Calculated properties

Task: estimate the HSE06-D3(BJ)//r2SCAN+rVV10 result for the etch step (*Si)3Si(OH) + HCl(g) → (*Si)2SiCl(OH) + *SiH (HCl breaking the Si-Si back bond) on Si(111), with one OH on each top Si atom (1.15 nm² cell) (remark: r2SCAN+rVV10 missed its lab check on barriers; a higher saddle may lie on the way; a lower path may exist; the saddle covers only a later part of the step).
Answer: E$_{act}$ (adsorbed reactants → TS) 1.62 eV and transition-state energy relative to the separated reactants 1.09 eV

Task: estimate the r2SCAN result for an O atom (bonded to 2 In and 2 Zn; 2.57 Å from the defect) at interstitial H (charge +1; as a hydroxyl; nearest metals In at 2.6 Å, In at 2.6 Å, Zn at 2.7 Å, Zn at 2.7 Å and In at 3.0 Å) in a-InGaZnO (In:Ga:Zn = 5:1:6) (remark: not checked against measurements; a learned potential made the glass; without the cell's charged background, about 0.2 eV higher per unit of positive charge; with the core hole its sign may differ).
Answer: initial-state contribution to the O 1s binding energy shift from the average over O atoms in the defect-free film -0.35 eV and initial-state O 1s core-level binding energy shift relative to the same atom in the defect-free structure -0.15 eV

Task: estimate the PBEsol + harmonic transition-state theory on rescaled r2SCAN geometries and vibrations result for O migration by the interstitial mechanism in NbB2 (P6/mmm) (in the fastest direction, within the (001) plane, under 1 bar each of H2O and H2, as if the solution stayed dilute and no compound formed) (remark: not checked against measurements; the real crystal is probably full of vacancies, unlike this ideal one).
Answer: base-10 logarithm of the permeability in atoms per meter per second at 100 °C -50.0, base-10 logarithm of the permeability in atoms per meter per second at 400 °C -18.8 and base-10 logarithm of the permeability in atoms per meter per second at 800 °C -4.3

Task: estimate the r2SCAN+rVV10 result for a free-standing α-Ga$_{2}$O$_{3}$(10-10) slab (corundum, R-3c) with 9 cation layers (indexed with a = 5.0 Å, b = 5.0 Å, c = 13.4 Å, no adsorbates) (remark: not checked against measurements; the k-mesh can miss a band edge).
Answer: ionisation energy (mean of both faces) 7.12 eV, electron affinity referenced to the mean vacuum level of the two surfaces 4.64 eV and calculated band gap (counting any surface states) 2.47 eV

Q: What does LAK on r2SCAN geometries give for an O atom (bonded to 3 Ga and 1 Zn; 2.39 Å from the defect) at an O vacancy (charge 0; the missing O was bonded to 3 Ga; nearest metals Ga at 1.5 Å, Ga at 1.6 Å, Ga at 2.8 Å, Ga at 3.1 Å and Ga at 3.7 Å) in amorphous Ga-Zn mixed oxide with a molar Ga-to-Zn ratio of 5:1 (remark: such values missed their lab check; a learned potential made the glass)?
A: The C_Q (e²qQ/h) of ¹⁷O is 4.59 MHz.

Task: estimate the harmonic transition-state theory on RPBE//rev-vdW-DF2 result for the decomposition of SiH$_{3}$CH$_{3}$* to SiH$_{2}$CH$_{3}$* + H* over Co/Si-terminated CoSi(100) in the presence of preadsorbed atomic chlorine (8.5 atoms/nm²) (cell cross-section 1.17 nm^2) (remark: the surface itself rearranges; the layer rearranges into a higher form than its reference, and a lower one may exist).
Answer: log10 of the reverse rate constant in s⁻¹ at 300 °C, per site at unit coverages 8.3

Q: What does HSE06 give for La on Zr's site next to N on O's site in monoclinic ZrO2 (P21/c) (charge +1, spin 1/2, on the O site with 3 Zr at a mean 2.09 Å, about C1 symmetry, nucleus: Zr with 7 O at 2.06 to 2.33 Å, 3.22 Å from the atom with the most spin) (remark: the isotropic part lacks core polarization)?
A: The axial hyperfine parameter b of ⁹¹Zr (defined by A∥ = a + 2b) is -1.87 MHz.

Q: What does HSE06 give for the Mo–vacancy complex (Mo$_{In}$–V$_{In}$) in bixbyite In$_{2}$O$_{3}$ (In sites with 6 O ligands, mean bond length 2.18 Å, and 6 O ligands, mean bond length 2.19 Å, net spin moment 1 μB when the charge is +1 and 0 μB when it is 0) (remark: one charge is never the lowest (negative U); such energies were too low in their lab check)?
A: The photon energy of vertical emission on electron capture at charge +1, if radiative is 0.41 eV and the vertical excitation energy from the defect level to the CBM, initial charge state 0 is 2.51 eV.

Task: estimate the ωB97M-V/SMD//B3LYP-D4 result for wet-chemical Si-H bond oxidation by aqueous H$_{2}$O$_{2}$ in a Si(SiH$_{3}$)$_{3}$-H cluster representing silicon (multistep oxidation, 1 extra explicit water, 1 M etchant) (remark: this method missed its lab check).
Answer: ΔG of the reactant complex vs. separated reactants (25 °C) 28.4 kJ mol⁻¹, Gibbs free energy of the first transition state (Si-O bond formation) relative to the separated reactants at 25 °C 141.4 kJ mol⁻¹, relative Gibbs energy of the intermediate adduct (25 °C, separated reactants taken as zero) 137.6 kJ mol⁻¹, relative Gibbs energy of TS2 at 25 °C (forming H–O, breaking Si–H and O–O, separated reactants = 0) 157.7 kJ mol⁻¹ and relative Gibbs energy of the post-reaction complex (25 °C, separated reactants as zero) -378.8 kJ mol⁻¹

Task: estimate the PBEsol on r2SCAN geometries result for one impact of a neutral 50 eV Ar atom on bare Si$_{0.5}$Ge$_{0.5}$(100)-p(2×2) with asymmetric dimers (incidence along the surface normal, lateral distance 0.80 Å to an Ge at the top and 1.81 Å to an Ge 1.5 Å below the top, slab temperature 0 K, at peak projectile force) (remark: not checked against measurements; one trajectory, not a mean).
Answer: potential energy with respect to the substrate at rest and the projectile at infinite separation 20.90 eV

Q: What does r2SCAN give for a hydroxyl's H at interstitial H (charge +1) in amorphous In-Ga mixed oxide with a molar In-to-Ga ratio of 1:5 (remark: such values missed their lab check, which had only other elements; a learned potential made the glass; some sites include a lasting rearrangement of the glass)?
A: The average absolute value of C_Q(²H) across the 9 O–H sites whose O has 1 In and 1 Ga bonded neighbors is 0.207 MHz and the average absolute value of C_Q(²H) across the 4 O–H sites whose O has 1 In and 2 Ga bonded neighbors is 0.213 MHz.

Task: estimate the ωB97M-V//ωB97X-D3(BJ) result for the gas-phase ligand exchange IrCl3 + SiH2I2 → IrCl2I + SiH2ClI.
Answer: Eckart-barrier tunneling enhancement factor at the highest saddle point at 100 °C 1, Eckart-barrier tunneling enhancement factor at the highest saddle point at 200 °C 1, Eckart-barrier tunneling enhancement factor at the highest saddle point at 300 °C 1 and Eckart-barrier tunneling enhancement factor at the highest saddle point at 400 °C 1

Task: estimate the r2SCAN result for Mn at the Ir(111)/TaN(0001) coincidence interface with Ta-terminated WC-type TaN (1 solute per 1.02 nm², 16:13 surface unit cell match, twist angle 13.9°, TaN strain 2.7% and 2.7%) (remark: this method missed its lab check; an idealized interface, with no sites tried inside the TaN; the host has moments that may be an artifact; the conductor would break within itself first).
Answer: effect of solute on work of separation, per solute atom, Rice-Wang (positive = cohesion-enhancing, negative = embrittling), Ir-side fracture surface carrying the solute -0.20 eV and segregation-induced change in ideal work of fracture per unit area, solute ending up on the Ir fracture surface -0.03 J m-2

Task: estimate the DD-PBE0 on HSE06 geometries result for the Zn–Zr complex (Zn$_{Al}$–Zr$_{Al}$) in α-Al$_{2}$O$_{3}$ (charge +1, spin 1/2, about C1 symmetry, nucleus: O with 3 Al at 1.86 to 2.02 Å, with the most spin).
Answer: ¹⁷O A$_{iso}$ -54.2 MHz, anisotropic ¹⁷O hyperfine coupling constant b (A∥ = a + 2b) -115 MHz, e²qQ/h for ¹⁷O -12.8 MHz and integrated spin magnetization in the atom's Voronoi volume 0.729 electrons

Q: What does LDA give for a bilayer of GaSe-type Ga2SSe (S-Ga-Ga-Se from the bottom) on GaSe-type Ga2SSe (Se-Ga-Ga-S from the bottom) sliding from AbbA BccB to AbbA CaaC stacking (sites lettered from the bottom, anions in capitals) (remark: not checked against measurements)?
A: The lattice parameter fixed to that of the isolated monolayer is 3.620 Å, the change in the electrostatic potential discontinuity, top-side minus bottom-side vacuum is 30.6 mV, the 2D switchable OOP polarization (half the absolute change in dipole moment per area) is 0.135 pC/m, the potential energy barrier for sliding one layer over the other is 15.75 meV per unit cell, the interlayer sliding barrier per unit area is 1.388 meV/Å² and the critical shear stress for interlayer sliding is 341 MPa.

Task: estimate the BEEF-vdW on rev-vdW-DF2 geometries result for an ordered monolayer of the thiol C8H18S (R-SH → RS* + ½ H2, R = octyl) on clean Cu(110) single-crystal surface (remark: this kind of calculation missed its lab check; without the metal adatoms that real thiolates bind).
Answer: molecular areal density of lowest energy per molecule (candidates 3.72, 4.46 and 5.58) 3.72 molecules/nm²